First-principles data

bare monoclinic ZrO2(-111), surface Zr atom (bonded to 6 O, and to C and F of the adsorbate; 1.3 Å below the adsorbate-free surface's top heavy atom) beside intact adsorbed hexafluorobutadiene, coverage 0.75 per nm² | PBEsol ΔSCF on r²SCAN+rVV10 geometries (remark: its lab check passed, but had no case like this; its calibration, in a metal, may not carry over; at best metastable, as a reacted form is lower; less sure for a transition metal in a compound) | core-level Zr 3d5/2 binding energy (from the vacuum level of the adsorbate-free surface, calibrated to one measured line) 186.14 eV